Calculated properties

Task: estimate the WC result for TiSiC$_2$ (R3m, rhombohedral) (-2% equibiaxial strain in (0001)).
Answer: calculated band-gap energy 1.16 eV